Q: What does DFT (r2SCAN) give for double perovskite MgLa2GeO6 (+3% uniaxial strain along [11-20], other dimensions held)?
A: The mean distance to the nearest neighbour is 2.031 Å, the shortest distance from O to its first shell of neighbours is 1.899 Å and the longest distance from O to its first shell of neighbours is 2.094 Å.

Task: estimate the DFT (r2SCAN) result for RbKAs2F8 in C2.
Answer: lattice constant a 12.05 Å, lattice constant b 4.607 Å, density 3.307 g/cm³, mean distance to the nearest neighbour 1.991 Å and β of the conventional cell 105.6 °

Task: estimate the PBEsol+D3 result for CsBiS2 in R3m.
Answer: theoretical band gap 1.09 eV
Experiment gives CsBiS2 (γ) a band gap of 1.1 eV.

Task: estimate the MACE-MPA-0 (machine-learned potential) result for Rb2Li2SnO4 in C2/m.
Answer: volume 14.4 Å³/atom

Q: What does PBEsol+D3(BJ) give for SrAgSi3 in I4mm?
A: The volume is 18.5 Å³/atom.

Q: What does HSE06+D3(BJ) give for As2SeSCl2 in Pm?
A: The volume is 23.1 Å³/atom.

Task: estimate the r2SCAN+SOC result for KRb3Sr4Bi4 in I4mm.
Answer: formation energy -0.85 eV/atom

Task: estimate the SevenNet-0 (machine-learned potential) result for Ba2La2Ag2SeS5 in Cm.
Answer: bulk modulus 46 GPa

Task: estimate the hybrid DFT (HSE06) result for CoSn2I6 in C2/m (on the lattice of CoPb2I6).
Answer: net magnetic moment 0.33 μB/atom

Task: estimate the DFT (r2SCAN) result for In2Ga2P3Sb in Cmm2.
Answer: theoretical smallest direct gap 0.378 eV

Q: What does DFT (PBEsol) give for Sc3CuAl3Ge2 in P-62m?
A: The bulk modulus is 100 GPa.

Q: What does DFT-LDA give for Y2PtP in Amm2?
A: The formation energy is -1.39 eV/atom.